First-principles data

alpha-GeSe (space group No. 62)
functional: r²SCAN+rVV10
formation energy from the elements: -0.2 eV per atom
measured: formation enthalpy -50.3 kJ/mol, or -0.26066 eV/atom (298.15 K)

NiBr2 (space group R-3m), sheet, 2 layers
functional: DFT-LDA
E_vac − E_CBM: 5.5 eV

(10-11) hcp Re surface, 10.5 Å thick film
functional: GGA-PBEsol
average DOS within approximately ±0.2 eV of the Fermi level: 0.968 states/eV per atom

(001) tetragonal Li4RhH4 surface (space group No. 87), 4.1 Å thick film
functional: DFT-LDA
average DOS within approximately ±0.2 eV of the Fermi level: 0.234 states/eV per atom